Calculated properties

crystal & space group & case & theory & remark & result \\
\hline
ZrSi₂O₆ & C222 & - & DFT (LDA) & - & cell volume per atom 16.9 Å³ per atom \\
LaIn3 & Pm-3m & - & DFT (LDA) & doubtful & ⟨vF⟩ 5.951 10⁵ m/s \\
HfTi₃O₈ & Cmmm & ε_[010] = +0.75%, uniaxial & HSEsol & - & calculated direct band gap 3.561 eV \\
Ta3AlC2 & P63/mmc & - & PW91 & - & N(E) within ~0.4 eV of EF 0.207 states/eV per atom \\